Simulation summary

We ran r²SCAN on Sc₂Zr₂Zn [I4/mmm] and found that its elastic constant (C11) is 124 GPa, its elastic constant (C12) is 42.4 GPa, its elastic constant (C13) is 63.8 GPa, its elastic constant (C33) is 111 GPa, its elastic constant (C44) is 55.7 GPa and its elastic constant (C66) is 20.8 GPa.

We ran r²SCAN on AgPd(IO₃)₃ [P1̄] and found that its elastic constant (C45) is 0.7 GPa, its elastic constant (C46) is 1.4 GPa and its elastic constant (C56) is -6.6 GPa.

When Pd8Ga2Te [C2/m] is calculated with r²SCAN, the elastic constant (C46) is 5.0 GPa.

When Fe₂PdPt₃ [Fddd] is calculated with r²SCAN, the elastic constant (C11) is 367 GPa, the elastic constant (C12) is 175 GPa, the elastic constant (C13) is 129 GPa, the elastic constant (C22) is 292 GPa, the elastic constant (C23) is 187 GPa and the elastic constant (C33) is 329 GPa.

We ran r²SCAN on Ca₆Mg₂N [Fm3̄m] and found that its elastic constant (C11) is 36.9 GPa, its elastic constant (C12) is 24.1 GPa and its elastic constant (C44) is 26.0 GPa.

When C25H24AgN8O3P [P1] is calculated with r2SCAN+rVV10, the elastic constant (C44) is 3.9 GPa, the elastic constant (C55) is 4.9 GPa, the elastic constant (C66) is 8.0 GPa, the elastic constant (C14) is 0.1 GPa, the elastic constant (C15) is -0.8 GPa and the elastic constant (C16) is -0.6 GPa.

We ran r²SCAN on Ti2WZn [P4/mmm] and found that its elastic constant (C11) is 229 GPa, its elastic constant (C12) is 136 GPa, its elastic constant (C13) is 104 GPa, its elastic constant (C33) is 192 GPa, its elastic constant (C44) is 55.4 GPa and its elastic constant (C66) is 83.8 GPa.

We ran r²SCAN on Nd₂ZrSe₅ [Pnma] and found that its elastic constant (C11) is 97.5 GPa, its elastic constant (C12) is 60.3 GPa, its elastic constant (C13) is 40.1 GPa, its elastic constant (C22) is 137 GPa, its elastic constant (C23) is 54.1 GPa and its elastic constant (C33) is 120 GPa.

When RbHIF₇ [P1̄] is calculated with r²SCAN, the elastic constant (C11) is 26.2 GPa, the elastic constant (C12) is 10.8 GPa, the elastic constant (C13) is 12.9 GPa, the elastic constant (C22) is 29.9 GPa, the elastic constant (C23) is 12.1 GPa and the elastic constant (C33) is 28.8 GPa.

When C10H16N2S4 [P-1] is calculated with r2SCAN+rVV10, the elastic constant (C11) is 20.8 GPa, the elastic constant (C12) is 14.8 GPa, the elastic constant (C13) is 3.3 GPa, the elastic constant (C22) is 19.2 GPa, the elastic constant (C23) is 4.8 GPa and the elastic constant (C33) is 19.0 GPa.

When Y₂NiAuAl₆ [P4mm] is calculated with r²SCAN, the elastic constant (C11) is 160 GPa, the elastic constant (C12) is 52.6 GPa, the elastic constant (C13) is 78.8 GPa, the elastic constant (C33) is 148 GPa, the elastic constant (C44) is 51.8 GPa and the elastic constant (C66) is 59.3 GPa.

We ran r²SCAN on V2Fe3Ni4 [C2/m] and found that its elastic constant (C44) is 148 GPa, its elastic constant (C55) is 74.4 GPa, its elastic constant (C66) is 137 GPa, its elastic constant (C15) is 18.3 GPa, its elastic constant (C25) is 10.6 GPa and its elastic constant (C35) is -41.9 GPa.

When Y2SbO2 [I4/mmm] is calculated with r²SCAN, the elastic constant (C11) is 148 GPa, the elastic constant (C12) is 75.6 GPa, the elastic constant (C13) is 38.2 GPa, the elastic constant (C33) is 129 GPa, the elastic constant (C44) is 22.2 GPa and the elastic constant (C66) is 63.1 GPa.

When Mg2TiGa [P4/mmm] is calculated with r²SCAN, the elastic constant (C11) is 116 GPa, the elastic constant (C12) is 51.9 GPa, the elastic constant (C13) is 41.9 GPa, the elastic constant (C33) is 132 GPa, the elastic constant (C44) is 65.0 GPa and the elastic constant (C66) is 64.0 GPa.

When Zr₃Mo [Imm2] is calculated with r²SCAN, the elastic constant (C11) is 195 GPa, the elastic constant (C12) is 84.1 GPa, the elastic constant (C13) is 71.4 GPa, the elastic constant (C22) is 154 GPa, the elastic constant (C23) is 90.4 GPa and the elastic constant (C33) is 172 GPa.

When Y₂Pt₂Zn₁₅ [R3̄m] is calculated with r²SCAN, the elastic constant (C11) is 184 GPa, the elastic constant (C12) is 69.2 GPa, the elastic constant (C13) is 65.1 GPa, the elastic constant (C33) is 177 GPa, the elastic constant (C44) is 33.4 GPa and the elastic constant (C14) is -2.5 GPa.